C12H8MnN2Se3Sn (space group No. 2), 119Sn Mössbauer spectroscopy; r²SCAN+rVV10; Sn isomer shift relative to CaSnO3 or SnO2 1.53 mm/s; Mössbauer quadrupole splitting of tin -0.74 mm/s; Sn-site V_zz 7.82 ×10²¹ V/m²; asymmetry parameter η of the Sn EFG tensor 0.95
MgNi4Sn (space group F-43m), 119Sn Mössbauer spectrum; r2SCAN meta-GGA; Sn isomer shift relative to CaSnO3 or SnO2 1.57 mm/s; Mössbauer quadrupole splitting of tin 0.00 mm/s
La3Ir2PdSn3 (space group No. 189), 119Sn Mössbauer spectroscopy; r2SCAN meta-GGA; Sn isomer shift relative to CaSnO3 or SnO2 1.84 mm/s; Mössbauer quadrupole splitting of tin -0.83 mm/s; Sn-site V_zz 9.95 ×10²¹ V/m²; asymmetry parameter η of the Sn EFG tensor 0.08
Pt9Al2Sn (space group P4/mmm), 119Sn Mössbauer spectrum; r2SCAN meta-GGA; Sn isomer shift relative to CaSnO3 or SnO2 1.52 mm/s; Mössbauer quadrupole splitting of tin -0.32 mm/s; Sn-site V_zz 3.84 ×10²¹ V/m²; asymmetry parameter η of the Sn EFG tensor 0.00
K2CdSn (space group No. 63), 119Sn Mössbauer spectroscopy; r2SCAN meta-GGA; Sn isomer shift relative to CaSnO3 or SnO2 2.07 mm/s; Mössbauer quadrupole splitting of tin 0.45 mm/s; Sn-site V_zz -4.96 ×10²¹ V/m²; asymmetry parameter η of the Sn EFG tensor 0.77
In9SnTe6 (space group I4/m), 119Sn Mössbauer spectrum; r²SCAN+rVV10; Sn isomer shift relative to CaSnO3 or SnO2 3.44 mm/s; Mössbauer quadrupole splitting of tin 0.48 mm/s; Sn-site V_zz -5.83 ×10²¹ V/m²; asymmetry parameter η of the Sn EFG tensor 0.00
Cs2Mg2SnTe4 (space group No. 12), 119Sn Mössbauer spectroscopy; r²SCAN+rVV10; Sn isomer shift relative to CaSnO3 or SnO2 3.83 mm/s; Mössbauer quadrupole splitting of tin -1.01 mm/s; Sn-site V_zz 12.1 ×10²¹ V/m²; asymmetry parameter η of the Sn EFG tensor 0.06
SnN7H16Se3 (space group No. 2), 119Sn Mössbauer spectroscopy; r²SCAN+rVV10; Sn isomer shift relative to CaSnO3 or SnO2 1.56 mm/s; Mössbauer quadrupole splitting of tin 1.15 mm/s; Sn-site V_zz -12.5 ×10²¹ V/m²; asymmetry parameter η of the Sn EFG tensor 0.83
MgSnSe2 (space group No. 166), 119Sn Mössbauer spectroscopy; r2SCAN meta-GGA; Sn isomer shift relative to CaSnO3 or SnO2 3.98 mm/s; Mössbauer quadrupole splitting of tin -0.01 mm/s; Sn-site V_zz 0.137 ×10²¹ V/m²; asymmetry parameter η of the Sn EFG tensor 0.00
Ca5Sn2Bi6 (space group No. 55), 119Sn Mössbauer spectroscopy; r²SCAN+rVV10; Sn isomer shift relative to CaSnO3 or SnO2 2.09 mm/s; Mössbauer quadrupole splitting of tin 0.14 mm/s; Sn-site V_zz -1.64 ×10²¹ V/m²; asymmetry parameter η of the Sn EFG tensor 0.43
KBiSnI6 (space group No. 149), 119Sn Mössbauer spectroscopy; r²SCAN+rVV10; Sn isomer shift relative to CaSnO3 or SnO2 4.08 mm/s; Mössbauer quadrupole splitting of tin 0.00 mm/s; Sn-site V_zz 0.056 ×10²¹ V/m²; asymmetry parameter η of the Sn EFG tensor 0.00
K2Ga2Sn (space group No. 139), 119Sn Mössbauer spectroscopy; r2SCAN meta-GGA; Sn isomer shift relative to CaSnO3 or SnO2 2.24 mm/s; Mössbauer quadrupole splitting of tin -0.19 mm/s; Sn-site V_zz 2.31 ×10²¹ V/m²; asymmetry parameter η of the Sn EFG tensor 0.00
Ba8Ag2Sn (space group No. 1), 119Sn Mössbauer spectroscopy; r2SCAN meta-GGA; Sn isomer shift relative to CaSnO3 or SnO2 1.98 mm/s; Mössbauer quadrupole splitting of tin 0.52 mm/s; Sn-site V_zz -6.24 ×10²¹ V/m²; asymmetry parameter η of the Sn EFG tensor 0.13
CaCu2Sn2 (space group No. 12), 119Sn Mössbauer spectroscopy; r2SCAN meta-GGA; Sn isomer shift relative to CaSnO3 or SnO2 1.92 mm/s; Mössbauer quadrupole splitting of tin 1.77 mm/s; Sn-site V_zz -19.3 ×10²¹ V/m²; asymmetry parameter η of the Sn EFG tensor 0.84
rutile SnO2 (space group No. 136), 119Sn Mössbauer spectroscopy; r2SCAN meta-GGA; Sn isomer shift relative to CaSnO3 or SnO2 0.04 mm/s; Mössbauer quadrupole splitting of tin -0.48 mm/s; Sn-site V_zz 5.41 ×10²¹ V/m²; asymmetry parameter η of the Sn EFG tensor 0.71
CoPtSn4 (space group No. 123), 119Sn Mössbauer spectroscopy; r2SCAN meta-GGA; Sn isomer shift relative to CaSnO3 or SnO2 1.87 mm/s; Mössbauer quadrupole splitting of tin 0.56 mm/s; Sn-site V_zz -5.99 ×10²¹ V/m²; asymmetry parameter η of the Sn EFG tensor 0.92
CuZnSn (space group No. 216), 119Sn Mössbauer spectroscopy; r2SCAN meta-GGA; Sn isomer shift relative to CaSnO3 or SnO2 1.91 mm/s; Mössbauer quadrupole splitting of tin 0.00 mm/s
YNi4CuSn2 (space group No. 166), 119Sn Mössbauer spectroscopy; r2SCAN meta-GGA; Sn isomer shift relative to CaSnO3 or SnO2 1.47 mm/s; Mössbauer quadrupole splitting of tin -0.81 mm/s; Sn-site V_zz 9.82 ×10²¹ V/m²; asymmetry parameter η of the Sn EFG tensor 0.00
La3Sn2Ge2 (space group No. 71), 119Sn Mössbauer spectroscopy; r2SCAN meta-GGA; Sn isomer shift relative to CaSnO3 or SnO2 2.05 mm/s; Mössbauer quadrupole splitting of tin 1.58 mm/s; Sn-site V_zz -18.8 ×10²¹ V/m²; asymmetry parameter η of the Sn EFG tensor 0.32
NaSn2(AsO4)3 (space group No. 167), 119Sn Mössbauer spectroscopy; r2SCAN meta-GGA; Sn isomer shift relative to CaSnO3 or SnO2 -0.23 mm/s; Mössbauer quadrupole splitting of tin -0.01 mm/s; Sn-site V_zz 0.076 ×10²¹ V/m²; asymmetry parameter η of the Sn EFG tensor 0.00
YScZn2Sn2 (space group No. 194), 119Sn Mössbauer spectroscopy; r2SCAN meta-GGA; Sn isomer shift relative to CaSnO3 or SnO2 1.71 mm/s; Mössbauer quadrupole splitting of tin 0.14 mm/s; Sn-site V_zz -1.70 ×10²¹ V/m²; asymmetry parameter η of the Sn EFG tensor 0.00
Rh2SnP (space group No. 59), 119Sn Mössbauer spectroscopy; r2SCAN meta-GGA; Sn isomer shift relative to CaSnO3 or SnO2 1.86 mm/s; Mössbauer quadrupole splitting of tin -0.91 mm/s; Sn-site V_zz 10.2 ×10²¹ V/m²; asymmetry parameter η of the Sn EFG tensor 0.70
Heusler ScPd2Sn (space group Fm-3m), 119Sn Mössbauer spectrum; r2SCAN meta-GGA; Sn isomer shift relative to CaSnO3 or SnO2 1.42 mm/s; Mössbauer quadrupole splitting of tin 0.00 mm/s
Au2ZrSn (space group P4/mmm), 119Sn Mössbauer spectrum; r2SCAN meta-GGA; Sn isomer shift relative to CaSnO3 or SnO2 1.95 mm/s; Mössbauer quadrupole splitting of tin -2.02 mm/s; Sn-site V_zz 24.3 ×10²¹ V/m²; asymmetry parameter η of the Sn EFG tensor 0.00